decomposition of AlH(CH3)2* to AlH(CH3)* + CH3* on the (110) face of IrAl terminated by both aluminum and iridium and carrying 3.9 Al adatoms per square nanometer, lateral cell area: 1.02 nm² by rev-vdW-DF2 (remark: the saddle is mainly another motion than the bond's breaking) -> dTS(Al-C), breaking bond 2.07 Å, TS imaginary mode frequency with a frozen slab (absolute value) 123 cm-1, ZPE(TS) − ZPE(reactant state) -0.03 eV
reaction Al(CH3CH(CH2)CH3)(dmap)* → Al(dmap)* + CH3CH(CH2)CH3* on Al/Cu-terminated θ-CuAl2(101), dmap: 1-dimethylamino-2-propoxide by rev-vdW-DF2 -> dTS(Al-C), breaking bond 2.62 Å, TS imaginary mode frequency with a frozen slab (absolute value) 67 cm-1, total net Bader charge of the adsorbed species in the TS geometry -0.04 e, ZPE(TS) − ZPE(reactant state) -0.04 eV
reaction AlH(CH3)2* → AlH(CH3)* + CH3* on Al/Ni-terminated NiAl(110) precovered with 2.4 dmap per nm², 1.64 nm² cell, dmap: 1-dimethylamino-2-propoxide by rev-vdW-DF2 (remark: the layer has a lower arrangement that the search missed) -> dTS(Al-C), breaking bond 2.91 Å, TS imaginary mode frequency with a frozen slab (absolute value) 67 cm-1, total net Bader charge of the adsorbed species in the TS geometry -0.11 e, ZPE(TS) − ZPE(reactant state) -0.05 eV
Al(C2H5)2(Cp)* ⟶ Al(C2H5)2* + (Cp)* on Al/Ru-terminated RuAl (110) by rev-vdW-DF2 -> dTS(Al-C), breaking bond 2.81 Å, TS imaginary mode frequency with a frozen slab (absolute value) 131 cm-1, total net Bader charge of the adsorbed species in the TS geometry 0.01 e, ZPE(TS) − ZPE(reactant state) -0.01 eV
the reaction Al(C2H5)3* → Al(C2H5)2* + C2H5* on Al/Rh-terminated RhAl(110) precovered with 15.8 Rh per nm², 1.01 nm² cell by rev-vdW-DF2 -> dTS(Al-C), breaking bond 2.88 Å, TS imaginary mode frequency with a frozen slab (absolute value) 42 cm-1, total net Bader charge of the adsorbed species in the TS geometry 0.93 e, ZPE(TS) − ZPE(reactant state) -0.02 eV
reaction Al(CH3)3Cl* + ZrCpCl2* → Zr(CH3)CpCl2* + Al(CH3)2Cl* on Al-terminated D023-ZrAl3(110) by rev-vdW-DF2 -> dTS(Al-C), breaking bond 2.68 Å, C-Zr separation at the saddle point for the nascent bond 2.37 Å, TS imaginary mode frequency with a frozen slab (absolute value) 69 cm-1, total net Bader charge of the adsorbed species in the TS geometry -1.07 e, ZPE(TS) − ZPE(reactant state) 0.01 eV